| formula | space group | system | method | remark | enthalpy of formation [eV per atom] |
|---|---|---|---|---|---|
| Rh21PdPt2 | Immm, No. 71 | - | PBEsol | - | 0.0 |
| ordered Sr0.8Ba0.2S | I4/mmm, No. 139 | - | LDA | - | -2.3 |
| Sn2PtS6 | - | sheet | r2SCAN | - | -0.5 |
| IrMn8 | I4/mmm, No. 139 | - | AM05 | not the ground state; doubtful: it includes the strain energy of another functional's geometry | 0.0 |